Calculated properties

formula, space group, system, functional, result
orthorhombic Ta3As2P, "Imm2, No. 44", "(010) slab, film thickness 10.2 Å", PBEsol, mean distance to the nearest neighbour 2.519 Å; distance between the film's outermost nuclei 8.851 Å; shortest distance between two atoms 2.419 Å
rhombohedral Li2NbBiO6, "R-3, No. 148", "(11-20) slab, film thickness 7.9 Å", PBE, mean distance to the nearest neighbour 1.950 Å; distance between the film's outermost nuclei 7.238 Å; shortest distance between two atoms 1.775 Å
rhombohedral MgZnSSe, "R3m, No. 160", "(11-20) slab, film thickness 4.0 Å", PBEsol, mean distance to the nearest neighbour 2.318 Å; distance between the film's outermost nuclei 2.572 Å; shortest distance between two atoms 2.226 Å
HfVSe4, P2/m, "sheet, 1 layer", PBE+D3(BJ), mean distance to the nearest neighbour 2.559 Å; height between the outermost atoms 3.252 Å; lattice constant a 3.537 Å; lattice constant b 6.142 Å